First-principles data

According to PBEsol, Si: silicon with 1 C and 2 H added, structure b7dc42 has an energy from the start of 1.48 eV.